Calculated properties

β-gallium oxide [C2/m], Fe_Ga-Zn_Ga complex, charge 0, spin 2, on the Ga site with 4 O at a mean 1.84 Å and the Ga site with 6 O at a mean 2.00 Å, about C1 symmetry, nucleus: Ga with 6 O at 1.92 to 2.06 Å, 3.07 Å from the atom with the most spin by HSE06 -> e²qQ/h for ⁶⁹Ga 19.0 MHz, EFG asymmetry (Vxx − Vyy)/Vzz 0.33, N↑ − N↓ in the atom's Voronoi cell 0.005 electrons, s contribution to the site's PAW-sphere spin magnetisation 0.002 electrons, PAW-sphere p spin population of the atom 0.004 electrons, Nd↑ − Nd↓ in the atom's PAW sphere 0.001 electrons
a bilayer of ZrSSe (Se-Zr-S from the bottom) on PtSe2 in AbC BaC stacking, sites lettered from the bottom, anions in capitals, strained to a common lattice by HSE06 on r2SCAN+rVV10 geometries (remark: not checked against measurements) -> computed band-gap energy 1.1 eV
β-Si3N4(0001) facet functionalized with F at 6.0/nm² and NH at 6.0/nm², reaction Si* + F* + H2O(g) → Si(OH)* + HF(g) at a top Si atom (originally bonded to 3 N and 1 F), 1.50 nm² supercell by RPBE//r2SCAN+rVV10 (remark: not checked against measurements) -> ligand uptake energy (negative = exothermic) 0.49 eV
the aqueous cleavage of the Si-O bond of Si(OH)2F-OSi(OH)3 (a cluster model of SiO2) by HF, 1 further explicit water, etchant at 1 mol/L, associative path by PBE0-D3(BJ)/SMD//B3LYP-D4 (remark: this method missed its lab check) -> Gibbs free energy barrier at 25 °C (largest rise from the reactants or any preceding minimum) 56.2 kJ mol⁻¹, log10(k_Eyring/s⁻¹) per bond at 25 °C with 1 mol/L etchant 3.0
the transition state of the gas-phase oxidative addition Ru(cod)(CO)2 + SiH2Cl2 → Ru(SiH2Cl)(cod)Cl(CO)2, singlet path; cod: 1,5-cyclooctadiene by ωB97X-D3(BJ) -> Si···Cl separation in the bond undergoing cleavage 2.18 angstrom, Si-Cl Mayer bond order (breaking bond) 0.81, incipient Ru–Si bond distance 2.66 angstrom, MBO of the forming Ru–Si bond 0.43, incipient Ru–Cl bond distance 2.47 angstrom, MBO of the forming Ru–Cl bond 0.50
acetylacetone (enol) adsorbed on bare rutile GeO2(110), coverage 0.93 per nm², reacted: split into C5H7O2 (on Ge) and H (on O), 1 O-H bond opened by RPBE-D3//r2SCAN+rVV10 (remark: depends on the slab's thickness; other products may be lower) -> reactive adsorption energy from the gas (negative if exothermic) -1.75 eV
alpha-alumina [R-3c], Ca_Al-Mg_Al complex, minimum-energy configuration at every charge state by HSE06 (remark: the pair may not be bound; not checked against measurements) -> E(-/2-) - E_VBM 1.80 eV, ∂(ε(-1/-2) − E_VBM)/∂P 7 meV/GPa, pressure coefficient of EC − ε(-1/-2) 44 meV/GPa
CH3CH(CH3)CH3* → CH3C(CH3)CH3* + H* on Al/Ru-terminated RuAl(110) by optB88-vdW//rev-vdW-DF2 (remark: not checked against measurements) -> reaction energy at infinite separation of the adsorbed species 0.41 eV
N adatom on Ru(0001) precovered with 2.0 CH2CHCHCH2 per nm², supercell area of 1.02 nm² by rev-vdW-DF2 (remark: this method missed its lab check on clean surfaces) -> formation energy (reference species: NH3(g), H2(g)) -0.35 eV, weakening of adsorption relative to the clean surface (positive if weaker) 0.02 eV
amorphous InZnO_x (In/Zn = 2/1), Zn atom (bonded to 4 O; to 5 O without the defect; 2.33 Å from the defect) at interstitial H (charge -1; as a hydroxyl; nearest metals Zn at 2.3 Å, In at 2.5 Å, In at 2.7 Å, In at 2.8 Å and In at 2.9 Å) by r2SCAN (remark: such values missed their lab check; a learned potential made the glass; it may ionize in a larger cell; metals trap two of the electrons, and in HSE06 such forms are almost never as stable as charge +1) -> ⁶⁷Zn NMR quadrupolar coupling parameter C_Q 26.2 MHz, electric-field-gradient (EFG) asymmetry η 0.67
gas-phase ion-pair formation e⁻ + Ge(MeCp)2 → Ge(MeCp)⁺ + MeCp⁻ + e⁻ by ωB97M-V//ωB97X-D3(BJ) (remark: not checked against measurements) -> thermochemical reaction threshold ΔE(0 K) 5.92 eV
bare Ge(100) in the p(2×2) buckled-dimer reconstruction, O atom (bonded to C; O-C 1.16 Å) of intact adsorbed dicobalt hexacarbonyl tert-butylacetylene, adsorbed at a surface density of 0.78 × 10¹⁴ per cm² by HSE06 ΔSCF on r2SCAN+rVV10 geometries (remark: its lab check passed, but had no case like this; partly dissociated, with a bond stretched by over 18%) -> O 1s core ionization energy (relative to the vacuum level of the surface with no adsorbate, calibrated using one experimental peak) 537.08 eV
Sr/Mo-codoped HfO2 in the antipolar Pbca phase, 6.25 cation% Sr and 6.25 cation% Mo, zero external stress, random alloy modelled by one Hf28Sr2Mo2O64 SQS by LDA (remark: not checked against measurements) -> relative energy with respect to the ferroelectric Pca2_1 phase -14.8 meV per formula unit
cobalt (Co) [P63/mmc], decohesion at a (0001) layer of lanthanum atoms substituting for cobalt, Γ_La = 4.78 nm⁻² (1 per 4 primitive 2D cells), cell charge q = 0, cleaved between atomic planes spaced by 1.98 Å by PBEsol -> normal traction Tn at rigid opening δ = 0.25 Å 17.8 GPa, normal traction Tn at rigid opening δ = 0.45 Å 23.3 GPa, normal traction Tn at rigid opening δ = 0.6 Å 24.1 GPa, normal traction Tn at rigid opening δ = 0.65 Å 24.1 GPa, normal traction Tn at rigid opening δ = 0.9 Å 21.8 GPa, normal traction Tn at rigid opening δ = 1.4 Å 14.3 GPa
ordered Hf0.5Zr0.5O2 [Pc], Si_Hf-Sr_Hf complex, polar orthorhombic phase, Hf and Zr in alternate (001) planes, charge -2, C1 symmetry, local vibrational mode: the 3rd highest of 3, mainly a stretch of O-Si by PBEsol at r2SCAN's lattice (remark: its lab check passed, but had no case like this; may lie within the host's longitudinal optical band) -> harm. freq. 792 cm-1
α-cristobalite SiO2(101) with 4.9 F per nm², recoil ejection of SiF from the surface, kick 25° from the outward normal at a random open azimuth to the group SiF as a whole, which has 3 Si-O bonds to the surface and whose Si lies 1.45 Å below the highest atom, 1.63 nm² cell at 0 K by HSE06 on r2SCAN geometries (remark: not checked against measurements) -> frozen-fragment dissociation energy for loss of neutral SiF 16.02 eV
amorphous InZnO_x (In/Zn = 1/3), O atom (bonded to 1 In and 3 Zn at 2.01 to 2.10 Å), pristine, quenched model 6 by HSE06 on r2SCAN geometries (remark: such values missed their lab check; a learned potential made the glass; the sign means little, as η is near 1) -> ¹⁷O quadrupole coupling constant (C_Q) 2.38 MHz
2H-WSe2 (P63/mmc) with Br on 6.25% of the Se sites (2.0×10²¹ cm⁻³), bulk layered crystal, periodic array of neutral dopants, at the undoped r2SCAN+rVV10 lattice, site symmetry 3m by r2SCAN+rVV10 (remark: not checked against measurements) -> ⟨dNN⟩ around Br 2.648 angstrom, magnitude of the Br off-centring from the lattice site 0.10 angstrom, average bond length of the replaced host atom before doping 2.533 angstrom
Si(001)-2×1 topped by a layer of Ge and otherwise clean, reaction CH2* → CH* + H* (decomposition of an adsorbed fragment; the group's H moves to a surface Ge atom that is three or more bonds from its site) bridging neighbouring atoms of two dimers in one row (Ge and Ge), cell area 2.36 nm² by HSE06-D3(BJ)//r2SCAN+rVV10 (remark: r2SCAN+rVV10 missed its lab check on barriers; a state with two lone dangling bonds may have a lower, spin-polarized form; the surface rearranged as it relaxed) -> reaction barrier 2.71 eV, Ea (reverse) 1.06 eV
reaction Mo((CH3)3CN)(N(CH3)2)2* → Mo(N(CH3)2)2* + (CH3)3CN* on Mo/Si-terminated tetragonal MoSi2(110) by harmonic transition-state theory on optB88-vdW//rev-vdW-DF2 (remark: the same calculation in rev-vdW-DF2 missed its lab check on barriers) -> log10 of the rate constant of the forward reaction in s⁻¹ at 200 °C 1.5, log10 of the rate constant of the forward reaction in s⁻¹ at 300 °C 3.6, log10 of the rate constant of the forward reaction in s⁻¹ at 400 °C 5.0, log10 of the site-normalized backward rate constant in s⁻¹ at unit coverages, 300 °C -2.8
surface decomposition of CH2CC* to CHCC* + H* on the Al termination of NiAl(100) by r2SCAN+rVV10//rev-vdW-DF2 (remark: the same calculation in rev-vdW-DF2 missed its lab check) -> activation energy from the adsorbed reactant 1.57 eV
hexagonal lanthanum oxide, N_O-Y_La complex, charge -1, on the O site with 6 La at 2.73 Å, atom: Y with 6 O at 2.24 to 2.83 Å and 1 N at 2.60 Å, part of the defect by PBEsol ΔSCF on r2SCAN geometries (remark: such values missed their lab check, which had only other elements) -> Y 3d core-level shift with respect to Y_La in the 0 charge state -0.33 eV
amorphous InGaO_x (In/Ga = 1/1), O atom (neighbours Ga at 1.87 Å (which has 4 O), Ga at 1.97 Å (4 O), In at 2.29 Å (5 O), In at 2.54 Å (6 O); 3.96 Å from the defect) at an O vacancy holding one H (charge 0; as H on metal; the missing O was bonded to 3 In and 1 Ga; nearest metals Ga at 1.7 Å, In at 2.2 Å, In at 2.7 Å, In at 2.8 Å and Ga at 3.5 Å) by LAK on r2SCAN geometries (remark: a learned potential made the glass; this form is never the stable one in HSE06) -> atomic s spin population ρs in the PAW sphere 0.008 electrons, atomic p spin population (PAW sphere) 0.067 electrons
H transfer to the surface, Mo((CH3)3CN)2(N(CH3)2)2* → Mo((CH3)3CN)2(CH3NCH2)(N(CH3)2)* + H*, on the (110) surface of molybdenum carrying 4.6 preadsorbed CN per nm², supercell area of 1.75 nm² by harmonic transition-state theory on rev-vdW-DF2 (remark: this method missed its lab check on clean surfaces' barriers; the surface itself rearranges; the layer rearranges into a higher form than its reference, and a lower one may exist) -> log10 of the rate constant of the forward reaction in s⁻¹ at 200 °C 8.5, log10 of the rate constant of the forward reaction in s⁻¹ at 300 °C 9.4, log10 of the rate constant of the forward reaction in s⁻¹ at 400 °C 10.0, log10 of the reactive sticking coefficient at 300 °C, neglecting site blocking by the layer 0.0
reaction Co(EtCp)* → Co(cyclo[C(CHCH3)CHCHCHCH])* + H* on Co/Si-terminated CoSi2(110) by harmonic transition-state theory on rev-vdW-DF2 (remark: this method missed its lab check on barriers; the surface itself rearranges) -> log10 of the site-normalized backward rate constant in s⁻¹ at unit coverages, 300 °C 8.0
amorphous GaZnO_x (Ga/Zn = 2/1), O atom (bonded to 3 Ga; to 3 Ga and 1 Zn without the defect; 2.67 Å from the defect) at an O vacancy (charge +2; the missing O was bonded to 3 Ga; nearest metals Ga at 2.1 Å, Ga at 2.1 Å, Ga at 2.6 Å, Ga at 2.8 Å and Zn at 2.9 Å) by r2SCAN (remark: not checked against measurements; a learned potential made the glass; without the cell's charged background, about 0.2 eV higher per unit of positive charge; with the core hole its sign may differ) -> O 1s binding energy shift in the initial-state approximation, relative to the O mean in the pristine film 1.04 eV, O 1s binding energy shift in the initial-state approximation, relative to the same atom without the defect -0.17 eV
amorphous 2:3:1 indium-gallium-zinc oxide, O atom (bonded to 1 In, 2 Ga and 1 Zn; 2.65 Å from the defect) at interstitial H (charge -1; as H on metal; nearest metals Zn at 1.7 Å, Zn at 2.0 Å, In at 2.4 Å, In at 2.8 Å and Ga at 3.6 Å) by LAK on r2SCAN geometries (remark: such values missed their lab check; a learned potential made the glass; usually not the lowest form at this charge; includes a lasting rearrangement of the glass) -> ¹⁷O quadrupole coupling constant (C_Q) -2.89 MHz
monoclinic HfO2, space group P21/c, with La on 9.38% and V on 9.38% of cation sites, zero external stress, random alloy modelled by one Hf26La3V3O64 SQS by r2SCAN -> tr(ε^S)/3 (static, relative) 23.8, lowest eigenvalue of the clamped static dielectric tensor 18.6, median principal value of the static relative permittivity tensor, constant strain 25.1, highest principal static k value at fixed strain 27.6
gaseous MoO2(OMe), name: methoxodioxomolybdenum by binary-encounter-Bethe (BEB) theory on G0W0 levels//ωB97X-D3(BJ) (remark: not checked against measurements) -> total ionization cross section at an incident electron energy of 10 eV 0.0654 Å², total ionization cross section at an incident electron energy of 12 eV 0.299 Å², total ionization cross section at an incident electron energy of 15 eV 1.44 Å², total ionization cross section at an incident electron energy of 20 eV 3.96 Å², total ionization cross section at an incident electron energy of 30 eV 7.70 Å², total ionization cross section at an incident electron energy of 50 eV 11.1 Å²
Te diffusion along the Σ11 (113)[1-10] symmetric tilt grain boundary in fcc Rh by RPBE (remark: the same calculation in r2SCAN missed its lab check) -> Arrhenius activation energy for diffusion along [1-10], including any point-defect formation term 2.02 eV, Arrhenius activation energy for diffusion along [33-2], including any point-defect formation term 2.81 eV, activation energy difference relative to bulk diffusion, along the easiest direction -0.89 eV, difference between grain-boundary and bulk activation energies plus segregation energy (lowest-barrier direction) -1.33 eV
the reaction Ni(CH2CHCH2)(Cp)* → Ni(CH2CHCH2)* + (Cp)* on Ni/Si-terminated NiSi(111) precovered with 4.3 I per nm², 1.16 nm² cell by rev-vdW-DF2 (remark: the layer rearranges into a higher form than its reference, and a lower one may exist; DFT didn't follow the whole path) -> dTS(Ni-C), breaking bond 2.02 angstrom, ν‡ (magnitude of the imaginary frequency, fixed slab) 43 cm-1, net adsorbate charge at the transition state from Bader analysis -0.53 e, zero-point energy correction to the forward activation energy -0.07 eV
bare Al(111), ordered monolayer of the phosphonic acid C18H39O3P (R-PO(OH)2 → RPO3H* + ½ H2, R = octadecyl), 3.63 molecules per nm², 1 per cell by r2SCAN+rVV10 on rev-vdW-DF2 geometries (remark: this kind of calculation missed its lab check; such changes were mostly too negative; a thicker slab binds a little more weakly) -> ΔWF upon coating -1.77 eV